Calculated properties

When Sc8Co2In [Imm2] is calculated with r2SCAN, the calculated band gap is 0.00 eV. We ran r2SCAN on Ga4 Mn1 Ru5 [P4/mmm] and found that its calculated band gap is 0.00 eV. When Co1 In1 O6 Sr3 [R-3c] is calculated with HSE06, the calculated band gap is 4.35 eV. When EuRu(PO4)2 [C2/m] is calculated with r2SCAN, the calculated band gap is 0.00 eV.